Within r2SCAN, BaSi4O9 in C2 is found to have a formation energy of -3.05 eV per atom.